Computed values

r²SCAN run on Pt2Cu2AsPS4 in #8 finished: lowest optical phonon at the zone centre (negative if imaginary) = 84.70 cm⁻¹
PET-MAD-S 1.6 (machine-learned potential) run on MgPd5 in #65, +1.2% (001) biaxial strain finished: lowest optical phonon at the zone centre (negative if imaginary) = 107.7 cm⁻¹